Computed values

- Si vacancy near the interface of SiO₂ on the polar faces of 4H-SiC (model 4), 1.3 Å from the SiO₂/4H-SiC(000-1) interface (C face, interface 2), on the SiC side, site bonded to 4 C: r²SCAN (remark: one site in one model; a metastable level in HSE06; the defect moves or rebonds away from this site; includes a wider rearrangement of the stack; its rebonding leaves an atom further out short of a bond; not converged with the cell's size; the same calculation in HSE06 missed its lab check) +1/0 CTL referenced to the 4H-SiC VBM 2.25 eV